Simulation summary

KGaBiSb2As (Pnma); r2SCAN+rVV10; formation energy from the elements -0.3 eV/atom